DFT results

Crystal  Symmetry  Case  Method  Remark  Work function [eV]
Cd3 Th1  -  slab cut parallel to the (0001) plane, ~10 Å thick, outermost Cd replaced by Zn  DFT-PBEsol  -  3.43
vulcanite (CuTe)  -  ultrathin sheet, thickness of 2 layers  vdW-DF-cx  -  4.42
tetragonal As2 Ir2 La1(100) surface  P4/nmm  film thickness 8.7 Å  PW91  -  4.01
Co1 Pt1  -  slab cut parallel to the (110) plane, ~11 Å thick  DFT-PBEsol  -  5.25
TiMo  -  (010) film, about 9 Å thick ({110} on the underlying cubic axes), with Ta for the outermost Ti  DFT (LDA)  -  5.05
rock-salt LaAs  Fm-3m  (110) surface, 10.9 Å film  r²SCAN+D3(BJ)  -  3.35
trigonal Fe1 Mn1 Ni1(11-20) surface  P3m1  film thickness 6.1 Å  DFT-PBEsol  doubtful: a missing or small moment may come from starting with too little spin, or none  4.55
orthorhombic N5 Ti4 Zr1(001) surface  Immm  film thickness 7.6 Å  DFT-r2SCAN  -  2.87
Nb1 Se2  -  ultrathin sheet, biaxial strain ε∥ = -0.75%  DFT-PBEsol  -  5.68
Hf1 S2 Te2 Zr1  -  As incorporated on the S sublattice (next to 2 Hf and 1 Zr) in a sheet, site fraction 1/12  optB88-vdW  doubtful: the k-mesh, or the interpolation on it, may be too coarse  5.25
CoNiGe2  Pmn21  (010) surface, 15.8 Å film  DFT-PBEsol  -  4.74
rhombohedral Ag2 In1(11-20) surface  R3m  film thickness 4.5 Å  DFT (LDA)  -  4.71
orthorhombic C1 Ge4 Si3 Sn2(010) surface  Imm2  film thickness 6.0 Å  DFT-PBEsol  -  4.82
Ti3SnS8  -  Sc substituting for Ti in a sheet, 1 in 9  r²SCAN+rVV10  -  6.68
Sn3SSe5  -  neutral Sn vacancy (next to 6 Se) in a sheet, 27-atom cell  DFT-PBE  doubtful  5.81
tetragonal Cd2 Sn1 Te3(100) surface  I4/mmm  film thickness 6.6 Å  DFT-PBE  -  4.57